Computed values

[HSE06] ZrNCl, O dopant on a N site in a sheet, site fraction 1/8 (remark: doubtful): net spin moment of the cell = 0.000 μB, largest spin moment on one atom = 0.000 μB
[LDA] ScInN2 [C2/c], neutral interstitial N, periodic cell with 32 atoms: net spin moment of the cell = 1 μB, largest spin moment on one atom = 0.295 μB
[PBEsol] FrTl3I4 [Cmmm], Cd dopant on a Tl site (site 1 of 2), site fraction 1/12: net spin moment of the cell = 1 μB, largest spin moment on one atom = 0.450 μB
[PBEsol+SOC] Mg2SiO4 [Fd-3m], Mo dopant on a Si site, site fraction 1/8: net spin moment of the cell = 2 μB, largest spin moment on one atom = 1.548 μB, largest orbital moment on one atom, in size = 0.105 μB